First-principles data

compound	functional	remark	result
single Cr atom adsorbed on Cu(111)	RPBE	the same calculation in r2SCAN+rVV10 missed its lab check on barriers	hopping diffusion barrier in the easiest direction 0.023 eV
a single Mg adatom on Nb(110)	RPBE	the same calculation in r2SCAN+rVV10 missed its lab check on barriers	hopping diffusion barrier in the easiest direction 0.080 eV
a single Cl adatom on bare NiAl(110)	r²SCAN+rVV10	this method missed its lab check on barriers	hopping diffusion barrier in the easiest direction 0.048 eV; hopping diffusion barrier in the second easiest direction 0.129 eV
one B atom adsorbed on bare β-Mo₂N-type tetragonal W₂N(001)	rev-vdW-DF2	the same calculation in r2SCAN+rVV10 missed its lab check on barriers; the adatom is metastable, as it's lower once it enters or rearranges the surface; it may sink or react before it hops; the surface is metastable, as it has a lower form	hopping diffusion barrier in the easiest direction 2.287 eV
W monomer on a monolayer of Ru strained pseudomorphically to Ta(110)	RPBE	not checked against measurements; a lower site may have been missed; the adatom is metastable, as it's lower once it enters or rearranges the surface; it may sink or react before it hops; the adatom is partly embedded, or the surface buckles under it; the clean slab's structure differs between functionals; the added element's arrangement is assumed	hopping diffusion barrier in the easiest direction 0.504 eV
single Zr atom adsorbed on Ag(100)	RPBE	the same calculation in r2SCAN+rVV10 missed its lab check on barriers	hopping diffusion barrier in the easiest direction 0.585 eV; barrier for exchange with a surface atom 0.228 eV
a single Ta adatom on Ir(111) under 3% of biaxial compression	RPBE	not checked against measurements	hopping diffusion barrier in the easiest direction 0.477 eV
a single Ni adatom on Pt(100)	PBEsol	the same calculation in r2SCAN+rVV10 missed its lab check on barriers	hopping diffusion barrier in the easiest direction 1.062 eV; barrier for exchange with a surface atom 0.729 eV
one Sn adatom on adsorbate-free wurtzite ZnO(10-10)	PBEsol	the same calculation in r2SCAN+rVV10 missed its lab check on barriers; the adatom is metastable, as it's lower once it enters or rearranges the surface; assumes that the spin changes freely along the path	hopping diffusion barrier in the easiest direction 0.221 eV; hopping diffusion barrier in the second easiest direction 1.477 eV
single Ge_ad on Si(111) with all top-layer Si atoms singly F-terminated	HSE06//r²SCAN+rVV10	the same calculation in r2SCAN+rVV10 missed its lab check on barriers; the adatom is metastable, as it's lower once it enters or rearranges the surface; an idealized termination	hopping diffusion barrier in the easiest direction 0.165 eV
a single Zn adatom on diamond(111), with one H on each top C atom	rev-vdW-DF2	the same calculation in r2SCAN+rVV10 missed its lab check on barriers; a barrier under about 0.01 eV isn't resolved	hopping diffusion barrier in the easiest direction 0.001 eV
single Sn atom adsorbed on Ni(111)	RPBE	the same calculation in r2SCAN+rVV10 missed its lab check on barriers	hopping diffusion barrier in the easiest direction 0.053 eV